Simulation summary

Compound  Symmetry  System  Theory  Remark  Result
gas-phase ion-pair formation e⁻ + Ir(EtCp)(CO) → Ir(EtCp)⁻ + CO⁺ + e⁻  -  -  r²SCAN-D4//ωB97X-D3(BJ)  not checked against measurements; a ground state's spin is unsure  thermochemical threshold energy at 0 K 15.99 eV
SiO₂/Si₀.₇₅Ge₀.₂₅(110) stack with the Si₀.₇₅Ge₀.₂₅ coherently strained to silicon  -  Si atom (bonded to 4 O at 1.57 to 1.74 Å; 2.4 Å from the defect's centre; 2.2 Å into the amorphous SiO2 from the interface) at interstitial H (charge +1; 3.0 Å into the amorphous SiO2 from the interface) in a stack  r²SCAN ΔSCF on HSE06 geometries  atoms' shifts narrowly missed their lab check; one small model of the interface; the frozen core made Si's shifts 12% too large in test molecules  core-level Si 2p binding-energy shift (relative to the same atom without the defect) 1.46 eV
α-quartz silica  P3₂21  B interstitial (Bᵢ), charge state -1  r²SCAN  -  Bader charge of O (one atom 0.7 Å from the defect's centre) -1.54 e; Bader charge of Si (one atom 2.3 Å from the defect's centre) 2.89 e; Bader charge of Si (one atom 2.4 Å from the defect's centre, the lower in value of 2 sorts there) 2.89 e; Bader charge of Si (one atom 2.4 Å from the defect's centre, the higher in value of 2 sorts there) 3.26 e; Bader charge of O (mean over 2 atoms 2.8 Å from the defect's centre) -1.61 e; Bader charge of O (mean over 2 atoms 3.0 Å from the defect's centre) -1.62 e
amorphous InGaZnO4 (cooled at 3 K/ps)  -  O atom (bonded to 2 In and 1 Ga at 1.83 to 2.14 Å), defect-free, quenched sample 2  HSE06 on r²SCAN geometries  such values missed their lab check; a learned potential made the glass  quadrupole coupling C_Q of ¹⁷O 5.89 MHz
H₂S on clean Al(111)  -  associative (non-dissociative) adsorption at 0.91 nm⁻²  r²SCAN+rVV10  -  shortest bond from adsorbate S to surface Al 2.75 Å; largest change in S-H bond length on adsorption 0.007 Å
Si (silicon)  Fd-3m  uniaxial tension along [111] superimposed on a constant hydrostatic pressure of 4 GPa, other stress components relaxed, stress and strain relative to the hydrostatic state  r²SCAN  -  distance between the Si-Si neighbours that the load stretches most (at 12.5% tensile strain) 2.546 Å; distance between the Si-Si neighbours that the load stretches most (at 15% tensile strain) 2.602 Å; distance between the Si-Si neighbours that the load stretches most (at 17.5% tensile strain) 2.668 Å; distance between the Si-Si neighbours that the load stretches most (at 20% tensile strain) 2.745 Å; distance between the Si-Si neighbours that the load stretches most (at 22.5% tensile strain) 2.823 Å; distance between the Si-Si neighbours that the load stretches most (at 25% tensile strain) 2.898 Å
uncovered (0001) face of cobalt  -  Cl atom (in Cl2Si; bonded to Si) of reacted SiHCl3 (split into Cl2Si (on Co), H (on Co) and Cl (on Co)), adsorbed at a surface density of 1.19 × 10¹⁴ per cm²  r²SCAN on r²SCAN+rVV10 geometries  other products may be lower  Bader charge of Cl (ground state) -0.73 e; Bader charge of Cl (with the core hole, counting its charge) -0.07 e; adsorbate's gain of Bader electrons with the core hole (which overstates the charge transfer) 0.84
the reaction Rh(CH2CHCH2)* + H* → Rh* + CH3CHCH2* on Rh(211)  -  -  RPBE//rev-vdW-DF2  -  activation barrier from the separately adsorbed reactants 0.55 eV
amorphous In-Ga-Zn oxide (In:Ga:Zn = 1:1:2)  -  O atom (bonded to 2 In and 1 Ga; 3.05 Å from the defect) at interstitial H (charge -1; as H on metal; nearest metals Ga at 1.7 Å, In at 1.9 Å, Zn at 2.7 Å, In at 3.1 Å and Zn at 3.2 Å)  LAK on r²SCAN geometries  such values missed their lab check; a learned potential made the glass; usually not the lowest form at this charge  quadrupole coupling C_Q of ¹⁷O 3.74 MHz
Ru(CH₂CHCHCH₂)(CO)* fragmentation step giving Ru(CH₂CHCHCH₂)* + CO* on an Ru(0001) slab  -  -  harmonic transition-state theory on optB88-vdW//rev-vdW-DF2  the same calculation in rev-vdW-DF2 missed its lab check on barriers  log10 of the forward rate constant in s⁻¹ (200 °C) 5.8; log10 of the forward rate constant in s⁻¹ (300 °C) 7.1; log10 of the forward rate constant in s⁻¹ (400 °C) 8.1; log10 of the backward rate constant in s⁻¹ (300 °C, per site at unit coverages) 8.4
β-Ga2O3  C2/m  N on O's site next to Si on Ga's site, in its lowest form at each charge  r²SCAN  the pair may not be bound; the supercell may bias an open shell's anisotropy; not checked against measurements  lowest principal value of the elastic dipole (positive if it expands the crystal) (charge +1, Fermi level at the valence band top) -6.5 eV; middle principal value of the elastic dipole (positive if it expands the crystal) (charge +1, Fermi level at the valence band top) -2.1 eV; highest principal value of the elastic dipole (positive if it expands the crystal) (charge +1, Fermi level at the valence band top) -1.6 eV
monoclinic (P21/c) Hf0.5Zr0.5O2 with Ca on 3.12% of the cation sites and compensating vacancies on 1.56% of the O sites  -  clamped to the polar phase's (001) plane at -1% biaxial strain, in its own lowest orientation, one quasi-random Zr16Hf15CaO63 cell  HSE06 on r²SCAN+rVV10 geometries  not checked against measurements  computed band gap (counting any defect levels) 5.3 eV